amorphous Ru$_{50}$Zr$_{50}$ with one Zr atom replaced by In, mean of the per-site values by PBEsol on r²SCAN geometries (remark: not checked against measurements; a learned potential made the glass; only 1 site gave a value; sites were chosen for an easy hop of the host's atom) => E$_{bind}$ to an adjacent Zr vacancy (> 0 for attraction) 0.11 eV, vacancy-mediated migration barrier into an adjacent Zr vacancy 0.33 eV
amorphous ZrB$_2$ with one Zr atom replaced by Mg, mean of the per-site values by r2SCAN meta-GGA (remark: not checked against measurements; a learned potential made the glass; sites were chosen for an easy hop of the host's atom) => E$_{bind}$ to an adjacent Zr vacancy (> 0 for attraction) 0.18 eV, vacancy-mediated migration barrier into an adjacent Zr vacancy 0.39 eV, ΔQ relative to Zr self-diffusion (ΔE$_m$ − E$_b$, vacancy mechanism, E$_b$ > 0 for attraction) -1.09 eV
amorphous Ru$_{50}$Zr$_{50}$ with one Zr atom replaced by Sn, mean of the per-site values by PBEsol on r²SCAN geometries (remark: not checked against measurements; a learned potential made the glass; only 1 site gave a value; sites were chosen for an easy hop of the host's atom) => E$_{bind}$ to an adjacent Zr vacancy (> 0 for attraction) 0.23 eV, vacancy-mediated migration barrier into an adjacent Zr vacancy 0.36 eV